Computed values

a-HfO2 (6.7 OH/nm²), surface Hf atom (bonded to 6 O, and to Cl of the adsorbate; 3.3 Å below the adsorbate-free surface's top heavy atom; one of 2 alike) beside intact adsorbed ZrCl4, at a coverage of 0.84/nm² | r²SCAN ΔSCF on r²SCAN+rVV10 geometries (remark: its lab check passed, but had no case like this; one small patch, and a learned potential made the glass; its calibration, in a metal, may not carry over; a bond of the surface opens; less sure for a transition metal in a compound) | Hf 4f7/2 BE (vs. E_vac of the adsorbate-free surface, one-point calibration to experiment): 20.70 eV